Computed values

[r2SCAN+rVV10] (0001)-oriented WB₂S₄ surface [R3m]: γ_surf = 0.17 J m⁻²
[r2SCAN+rVV10] (110)-oriented Se₂S surface [C2]: γ_surf = 0.18 J m⁻²
[DFT (r2SCAN)] neodymium zinc lead germanide (Nd₂Zn₆PbGe₂) [Amm2], (010) facet: γ_surf = 0.90 J m⁻²
[DFT (r2SCAN)] (100)-oriented beta-SnWO₄ surface: γ_surf = 0.31 J m⁻²